| Crystal | Case | Functional | Remark | per-pair energy of placing charges on the bare film's surfaces by reaction with NH₃ and elimination of H₂O (negative means energetically favourable) [eV] |
|---|---|---|---|---|
| vacuum-separated Hf₀.₅Zr₀.₅O₂ (101) slab containing 8 cation planes and constructed from the non-centrosymmetric orthorhombic structure (space group Pca2_1) | polar axis c, Hf and Zr in alternate planes, with 1 × (O replaced by N on the positive face and H⁺ added on the negative face) per 37 Å² cell | r²SCAN on r²SCAN+rVV10 geometries | not checked against measurements; the bare film is only metastable | 0.237 |